{"formula": "the 180° domain wall on (100) in tetragonal PbTiO3", "case": "with a and b clamped to SrTiO3", "xc": "r2SCAN+rVV10", "mean bond length of Ti (inside a domain) [Å]": 2.008, "mean bond length of Pb (inside a domain) [Å]": 2.656, "mean bond length of Ti (at the wall) [Å]": 2.003, "mean bond length of Pb (at the wall) [Å]": 2.819, "mean bond length of Pb (at the moving wall's transition state) [Å]": 2.826, "mean bond length of Ti (at the moving wall's transition state) [Å]": 1.993}